Computed values

compound	space group	measured	functional	remark	result
cubic MoF6	Im-3m	density = 2.88 g/cm³ (body-centred cubic, 278 K)	HSE06+D3	-	calculated minimum direct band gap 6.36 eV; calculated density 2.71 g/cm^3; formation energy with respect to competing phases 24 meV/atom
Ca2MoO5	C2	-	HSE06	-	calculated minimum direct band gap 4.57 eV; calculated band gap including spin-orbit coupling 4.51 eV; calculated density 3.52 g/cm^3; formation energy with respect to competing phases 56 meV/atom
Ba$_{2}$Mg$_{3}$F$_{10}$	C2/m	-	HSE06	-	calculated minimum direct band gap 9.50 eV
Sm$_{2}$As$_{4}$O$_{9}$	P-1	-	PBE0	4f levels left out	calculated minimum direct band gap 5.39 eV